crystal & symmetry & case & functional & remark & surface energy [J/m²] \\
\hline
IrAl$_{3}$ & Pnma & (110) slab, 7.8 Å thick film & rMS-RPBEl & doubtful: it includes the strain energy of another functional's geometry & 1.53 \\
Hf$_{2}$S & P$\bar{3}$m1 & (11$\bar{2}$0) slab, 5.1 Å thick film & HSE06 hybrid DFT & doubtful: it includes the strain energy of another functional's geometry & 1.84 \\